First-principles data

## Cs3RbSe2 (P-4m2, No. 115), at the lattice parameters of Cs3RbTe2
r2SCAN results
lowest Γ-point phonon frequency excluding acoustic modes (imaginary reported as negative): 20.56 cm-1
orientationally averaged electronic relative permittivity ε_r,∞: 3.095
orientationally averaged refractive index in the long-wavelength limit: 1.759

## GeSiCSn (R3m, No. 160)
PET-OMat-S (machine-learned potential) results
lowest Γ-point phonon frequency excluding acoustic modes (imaginary reported as negative): 90.13 cm-1